Simulation summary

ScFeCoB₂ (I4̄m2, tetragonal) / DFT (r2SCAN) / volume-normalized absorption cross section of a small nanosphere in water (400–700 nm): 15 μm²/μm³ / volume-normalized absorption cross section of a small nanosphere in water (700–1350 nm): 4.5 μm²/μm³
TaV2C2 (R-3m) / DFT (r2SCAN) / volume-normalized absorption cross section of a small nanosphere in water (400–700 nm): 13 μm²/μm³ / volume-normalized absorption cross section of a small nanosphere in water (700–1350 nm): 5.1 μm²/μm³
La₂Au₄Zn₃Al (P4̄m2, tetragonal) / DFT (r2SCAN) / volume-normalized absorption cross section of a small nanosphere in water (400–700 nm): 27 μm²/μm³ / volume-normalized absorption cross section of a small nanosphere in water (700–1350 nm): 4.5 μm²/μm³
MnNiPdPt (Pmmm) / DFT (r2SCAN) / volume-normalized absorption cross section of a small nanosphere in water (400–700 nm): 12 μm²/μm³ / volume-normalized absorption cross section of a small nanosphere in water (700–1350 nm): 5.3 μm²/μm³
Ca₃Pd₃Zn₂ (Cmcm, orthorhombic) / DFT (r2SCAN) / volume-normalized absorption cross section of a small nanosphere in water (400–700 nm): 30 μm²/μm³ / volume-normalized absorption cross section of a small nanosphere in water (700–1350 nm): 5.0 μm²/μm³
Sc₃PdZn₈ (R3m, rhombohedral) / DFT (r2SCAN) / volume-normalized absorption cross section of a small nanosphere in water (400–700 nm): 19 μm²/μm³ / volume-normalized absorption cross section of a small nanosphere in water (700–1350 nm): 4.8 μm²/μm³
Sc₂Pt₂In (P4/mbm, tetragonal) / DFT (r2SCAN) / volume-normalized absorption cross section of a small nanosphere in water (400–700 nm): 19 μm²/μm³ / volume-normalized absorption cross section of a small nanosphere in water (700–1350 nm): 4.6 μm²/μm³
SrGa6 (P4/mmm) / DFT (r2SCAN) / volume-normalized absorption cross section of a small nanosphere in water (400–700 nm): 11 μm²/μm³ / volume-normalized absorption cross section of a small nanosphere in water (700–1350 nm): 3.5 μm²/μm³
Y₂Rh₄SnGe₃ (P4̄m2, tetragonal) / DFT (r2SCAN) / volume-normalized absorption cross section of a small nanosphere in water (400–700 nm): 21 μm²/μm³ / volume-normalized absorption cross section of a small nanosphere in water (700–1350 nm): 5.8 μm²/μm³
Hf₂Ir₆B (Fm3̄m, cubic) / DFT (r2SCAN) / volume-normalized absorption cross section of a small nanosphere in water (400–700 nm): 6.9 μm²/μm³ / volume-normalized absorption cross section of a small nanosphere in water (700–1350 nm): 4.8 μm²/μm³
AcPdSbH (P3m1, trigonal) / DFT (r2SCAN) / volume-normalized absorption cross section of a small nanosphere in water (400–700 nm): 14 μm²/μm³ / volume-normalized absorption cross section of a small nanosphere in water (700–1350 nm): 13 μm²/μm³
La₆IrZn₅ (Cmmm, orthorhombic) / DFT (r2SCAN) / volume-normalized absorption cross section of a small nanosphere in water (400–700 nm): 18 μm²/μm³ / volume-normalized absorption cross section of a small nanosphere in water (700–1350 nm): 5.5 μm²/μm³
La₄AsP₂O (Cmcm, orthorhombic) / r2SCAN+rVV10 / volume-normalized absorption cross section of a small nanosphere in water (400–700 nm): 9.1 μm²/μm³ / volume-normalized absorption cross section of a small nanosphere in water (700–1350 nm): 5.6 μm²/μm³
Pd₈CuSi₂ (Immm, orthorhombic) / DFT (r2SCAN) / volume-normalized absorption cross section of a small nanosphere in water (400–700 nm): 18 μm²/μm³ / volume-normalized absorption cross section of a small nanosphere in water (700–1350 nm): 4.3 μm²/μm³
La₂PdGe₂ (C2/m, monoclinic) / DFT (r2SCAN) / volume-normalized absorption cross section of a small nanosphere in water (400–700 nm): 15 μm²/μm³ / volume-normalized absorption cross section of a small nanosphere in water (700–1350 nm): 5.3 μm²/μm³
TiAsS (Immm, orthorhombic) / DFT (r2SCAN) / volume-normalized absorption cross section of a small nanosphere in water (400–700 nm): 9.9 μm²/μm³ / volume-normalized absorption cross section of a small nanosphere in water (700–1350 nm): 3.6 μm²/μm³
SrCa₂Zn₂ (Cmmm, orthorhombic) / DFT (r2SCAN) / volume-normalized absorption cross section of a small nanosphere in water (400–700 nm): 59 μm²/μm³ / volume-normalized absorption cross section of a small nanosphere in water (700–1350 nm): 4.6 μm²/μm³
Y₃Ni₂Ga₄ (C2/m, monoclinic) / DFT (r2SCAN) / volume-normalized absorption cross section of a small nanosphere in water (400–700 nm): 19 μm²/μm³ / volume-normalized absorption cross section of a small nanosphere in water (700–1350 nm): 5.3 μm²/μm³
cubic double perovskite Ba₂MgReO₆ / DFT (r2SCAN) / volume-normalized absorption cross section of a small nanosphere in water (400–700 nm): 0.62 μm²/μm³ / volume-normalized absorption cross section of a small nanosphere in water (700–1350 nm): 0.49 μm²/μm³
BaAlSn (P6̄m2, hexagonal) / DFT (r2SCAN) / volume-normalized absorption cross section of a small nanosphere in water (400–700 nm): 13 μm²/μm³ / volume-normalized absorption cross section of a small nanosphere in water (700–1350 nm): 7.0 μm²/μm³
Sr₅Ge₇ (P6̄2m, hexagonal) / DFT (r2SCAN) / volume-normalized absorption cross section of a small nanosphere in water (400–700 nm): 12 μm²/μm³ / volume-normalized absorption cross section of a small nanosphere in water (700–1350 nm): 7.9 μm²/μm³
Pt₂NiSn (P4/mmm, tetragonal) / DFT (r2SCAN) / volume-normalized absorption cross section of a small nanosphere in water (400–700 nm): 13 μm²/μm³ / volume-normalized absorption cross section of a small nanosphere in water (700–1350 nm): 2.4 μm²/μm³
CaNiPd (Imma) / DFT (r2SCAN) / volume-normalized absorption cross section of a small nanosphere in water (400–700 nm): 21 μm²/μm³ / volume-normalized absorption cross section of a small nanosphere in water (700–1350 nm): 5.2 μm²/μm³
RhPt₂Zn₆ (C2/m, monoclinic) / DFT (r2SCAN) / volume-normalized absorption cross section of a small nanosphere in water (400–700 nm): 19 μm²/μm³ / volume-normalized absorption cross section of a small nanosphere in water (700–1350 nm): 4.5 μm²/μm³
InSn₄Se₅ (Immm, orthorhombic) / r2SCAN+rVV10 / volume-normalized absorption cross section of a small nanosphere in water (400–700 nm): 9.2 μm²/μm³ / volume-normalized absorption cross section of a small nanosphere in water (700–1350 nm): 3.3 μm²/μm³
VCrRuAl (F4̄3m, cubic) / DFT (r2SCAN) / volume-normalized absorption cross section of a small nanosphere in water (400–700 nm): 7.7 μm²/μm³ / volume-normalized absorption cross section of a small nanosphere in water (700–1350 nm): 3.6 μm²/μm³
Th₆Sb₃AsP₂ (C2/m, monoclinic) / r2SCAN+rVV10 / volume-normalized absorption cross section of a small nanosphere in water (400–700 nm): 12 μm²/μm³ / volume-normalized absorption cross section of a small nanosphere in water (700–1350 nm): 12 μm²/μm³
Sc₅TiRu₆ (Cmmm, orthorhombic) / DFT (r2SCAN) / volume-normalized absorption cross section of a small nanosphere in water (400–700 nm): 12 μm²/μm³ / volume-normalized absorption cross section of a small nanosphere in water (700–1350 nm): 10 μm²/μm³
IrCuSn2 (P-3m1) / DFT (r2SCAN) / volume-normalized absorption cross section of a small nanosphere in water (400–700 nm): 15 μm²/μm³ / volume-normalized absorption cross section of a small nanosphere in water (700–1350 nm): 5.9 μm²/μm³
Ba4Bi3MgO12 (Im-3m) / DFT (r2SCAN) / volume-normalized absorption cross section of a small nanosphere in water (400–700 nm): 5.8 μm²/μm³ / volume-normalized absorption cross section of a small nanosphere in water (700–1350 nm): 3.2 μm²/μm³
LaNiSn (Pnma, orthorhombic) / DFT (r2SCAN) / volume-normalized absorption cross section of a small nanosphere in water (400–700 nm): 13 μm²/μm³ / volume-normalized absorption cross section of a small nanosphere in water (700–1350 nm): 6.0 μm²/μm³
Sc₂Hf₂C₃ (C2/m, monoclinic) / DFT (r2SCAN) / volume-normalized absorption cross section of a small nanosphere in water (400–700 nm): 17 μm²/μm³ / volume-normalized absorption cross section of a small nanosphere in water (700–1350 nm): 7.0 μm²/μm³